First-principles data

Compound & Symmetry & Case & Functional & Remark & Result \\
\hline
monoclinic La4GeAsTe2 & P2/m & -0.5% biaxial strain in the (010) plane & r2SCAN meta-GGA & - & lattice constant a 7.714 Å; lattice constant b 4.495 Å; lattice constant c 7.868 Å; density 6.172 g/cm³; mean distance to the nearest neighbour 3.120 Å; shortest distance from Te to its first shell of neighbours 3.276 Å \\
orthorhombic SnY4PTe2 & Imma & C2/m order with 46% unlike pairs & DFT-LDA & doubtful: it includes the strain energy of another functional's geometry & energy relative to the P2/m order with 46% unlike pairs 0.322 meV/atom \\
Sn4Se3SC4N4F4 & Pm & -0.75% biaxial strain in the (001) plane & evGW0@r²SCAN & - & computed smallest direct gap 4.603 eV \\
rhombohedral In2Sc2YN5 & R3m & +0.5% uniaxial strain along [0001] & DFT (PBEsol) & - & computed smallest direct gap 1.045 eV \\
hexagonal Zr3CN2 & P63/mmc & - & LAK & doubtful: it includes the strain energy of another functional's geometry & energy relative to the P-6m2 order -6.749 meV/atom \\
hexagonal Ag2Lu & P6/mmm & - & r²SCAN+SOC & - & volume 20.8 Å³/atom \\
V5Pd & P4/mmm & - & DFT-LDA & - & computed band gap 0.00 eV \\
CB4Cl6O & R3m & - & rVV10 & doubtful & hole mass (harmonic mean over directions) 5.541 m_e \\
orthorhombic CoFeSe3 & Cmc21 & - & DFT (PBEsol) & - & formation energy -0.37 eV/atom \\
orthorhombic GaAg6Mg5 & Immm & - & r2SCAN meta-GGA & - & elastic Debye temperature 270.4 K \\
tetragonal TiRu4Nb3 & I4/mmm & - & DFT (PBEsol) & - & lowest optical phonon at the zone centre (negative if imaginary) 105.6 cm⁻¹ \\
trigonal AgAuCl6 & P312 & +2.25% biaxial strain in the (0001) plane & SCAN+rVV10 & - & computed band gap 0.59 eV \\
MnFe2Pd2Ni7 & Pmm2 & - & MACE-MPA-0 (machine-learned potential) & without LO-TO splitting & highest zone-center phonon 251 cm-1 \\
monoclinic Ru6AgCo & P2/m & - & MS0 & - & density of states within about 0.2 eV of the Fermi level 0.886 states/eV per atom; spin polarisation near the Fermi level -2.43 %; largest spin moment on one atom 1.867 μB \\
tetragonal Zn2RuZr3 & I4/mmm & I4/mmm order with 56% unlike pairs & DFT (PBEsol) & - & density of states within about 0.4 eV of the Fermi level 0.540 states/eV per atom; energy relative to the P4/mmm order 28.69 meV/atom \\
C6H4ClN3 & P-1 & at 1.5 GPa & HSE06+D3(BJ) & doubtful & hole mass (harmonic mean over directions) 3.166 m_e \\